Calculated properties

transition-state theory on RPBE with r2SCAN+rVV10's prefactor predicts that a single adatom of Al at a step of type A (square microfacet) on Cu(111) (remark: the same calculation in r2SCAN+rVV10 missed its lab check on barriers; the prefactor is assumed, and may be tenfold off) has a k_ex,down per path (T = 25 °C) of 7.3e+10 s⁻¹.
transition-state theory on RPBE with PBEsol's prefactor gives an individual Ir adatom at the Ru(0001) B-step with triangular microfacets (remark: the same calculation in r2SCAN+rVV10 missed its lab check on barriers; the prefactor is assumed, and may be tenfold off) a k_ex,down per path (T = 25 °C) of 1200 s⁻¹, a k_ex,down per path (T = 100 °C) of 91000 s⁻¹, a k_ex,down per path (T = 250 °C) of 1.3e+07 s⁻¹ and a k_ex,down per path (T = 400 °C) of 2e+08 s⁻¹.
transition-state theory on RPBE with PBEsol's prefactor gives a single Ir adatom at an A-type step on Ir(111) with Ru in every other edge site (remark: the same calculation in r2SCAN+rVV10 missed its lab check on barriers; the added element's arrangement is assumed; the prefactor is assumed, and may be tenfold off) a k_ex,down per path (T = 25 °C) of 6.5e+06 s⁻¹, a k_ex,down per path (T = 100 °C) of 8.9e+07 s⁻¹, a k_ex,down per path (T = 250 °C) of 1.8e+09 s⁻¹ and a k_ex,down per path (T = 400 °C) of 9.2e+09 s⁻¹.
transition-state theory on r2SCAN+rVV10 with RPBE's prefactor predicts that a single Cu adatom at a B step (with a triangular microfacet) of fcc Co(111) (remark: this method missed its lab check on barriers; the prefactor is assumed, and may be tenfold off) has a k_ex,down per path (T = 25 °C) of 4.6e+08 s⁻¹, a k_ex,down per path (T = 100 °C) of 2.4e+09 s⁻¹, a k_ex,down per path (T = 250 °C) of 1.5e+10 s⁻¹ and a k_ex,down per path (T = 400 °C) of 4.4e+10 s⁻¹.
transition-state theory on PBEsol gives a single Ru adatom at a close-packed step of Rh(100) (remark: the same calculation in r2SCAN+rVV10 missed its lab check on barriers; functionals disagree on its spin; the prefactor is assumed, and may be tenfold off) a k_ex,down per path (T = 25 °C) of 0.0043 s⁻¹, a k_ex,down per path (T = 100 °C) of 4.1 s⁻¹, a k_ex,down per path (T = 250 °C) of 10000 s⁻¹ and a k_ex,down per path (T = 400 °C) of 780000 s⁻¹.
transition-state theory on RPBE with r2SCAN+rVV10's prefactor gives a single Al adatom at a B-type step on Al(111) with 50% In in the edge row, at every other site (remark: the same calculation in r2SCAN+rVV10 missed its lab check on barriers; the adatom is metastable, as it's lower once it enters or rearranges the surface; the added element's arrangement is assumed; the prefactor is assumed, and may be tenfold off; only a scale, as the barrier is under 3 kT) a k_ex,down per path (T = 250 °C) of 2.3e+11 s⁻¹ and a k_ex,down per path (T = 400 °C) of 4e+11 s⁻¹.
transition-state theory on r2SCAN+rVV10 gives a single Mo adatom at a close-packed step on Mo(110) (remark: this method missed its lab check on barriers; the slab's magnetism may be an artefact; the prefactor is assumed, and may be tenfold off) a k_ex,down per path (T = 25 °C) of 1.6 s⁻¹, a k_ex,down per path (T = 100 °C) of 430 s⁻¹, a k_ex,down per path (T = 250 °C) of 250000 s⁻¹ and a k_ex,down per path (T = 400 °C) of 8.7e+06 s⁻¹.
transition-state theory on r2SCAN+rVV10 with RPBE's prefactor gives a single Ni adatom at an A step (with a square microfacet) of Ni(111) (remark: this method missed its lab check on barriers; the prefactor is assumed, and may be tenfold off) a k_ex,down per path (T = 25 °C) of 2.9e+06 s⁻¹, a k_ex,down per path (T = 100 °C) of 4.4e+07 s⁻¹, a k_ex,down per path (T = 250 °C) of 9.9e+08 s⁻¹ and a k_ex,down per path (T = 400 °C) of 5.6e+09 s⁻¹.
transition-state theory on PBEsol predicts that a single W adatom at a B step (with a triangular microfacet) of Pt(111) (remark: the same calculation in r2SCAN+rVV10 missed its lab check on barriers; the adatom is metastable, as it's lower once it enters or rearranges the surface; the prefactor is assumed, and may be tenfold off) has a k_ex,down per path (T = 25 °C) of 3.6e+08 s⁻¹, a k_ex,down per path (T = 100 °C) of 2.4e+09 s⁻¹, a k_ex,down per path (T = 250 °C) of 2e+10 s⁻¹ and a k_ex,down per path (T = 400 °C) of 6.6e+10 s⁻¹.
transition-state theory on r2SCAN+rVV10 predicts that a single Mo adatom at a B step (with a triangular microfacet) of Au(111) (remark: this method missed its lab check on barriers; the adatom is metastable, as it's lower once it enters or rearranges the surface; the prefactor is assumed, and may be tenfold off; only a scale, as the barrier is under 3 kT) has a k_ex,down per path (T = 25 °C) of 1.5e+11 s⁻¹, a k_ex,down per path (T = 100 °C) of 2.3e+11 s⁻¹, a k_ex,down per path (T = 250 °C) of 3.7e+11 s⁻¹ and a k_ex,down per path (T = 400 °C) of 4.9e+11 s⁻¹.